Simulation summary

Compound; Case; Functional; Remark; Zn 1s BE shift (initial state only) vs. mean Zn BE of the defect-free film [eV]; Initial-state ΔBE(Zn 1s) vs. the same atom without the defect [eV]
amorphous In-Ga-Zn oxide (In:Ga:Zn = 2:1:2); "Zn atom (bonded to 5 O; 2.37 Å from the defect) at interstitial H (charge +1; as a hydroxyl; nearest metals Ga at 2.3 Å, Zn at 2.4 Å, Ga at 2.5 Å, Ga at 2.9 Å and In at 3.3 Å)"; r²SCAN; "not checked against measurements; a learned potential made the glass; includes a lasting rearrangement of the glass; without the cell's charged background, about 0.2 eV higher per unit of positive charge; with the core hole its sign may differ"; 0.34; 0.03
amorphous InGaZnO4 (cooled at 270 K/ps); "Zn atom (bonded to 5 O; 2.40 Å from the defect) at interstitial H (charge -1; as a hydroxyl; nearest metals Zn at 2.4 Å, Ga at 2.4 Å, Ga at 2.8 Å, Ga at 3.4 Å and Ga at 3.6 Å)"; r²SCAN; "not checked against measurements; a learned potential made the glass; metals trap two of the electrons, and in HSE06 such forms are almost never as stable as charge +1; includes a lasting rearrangement of the glass; without the cell's charged background, about 0.2 eV higher per unit of positive charge; with the core hole its sign may differ"; -0.37; -0.27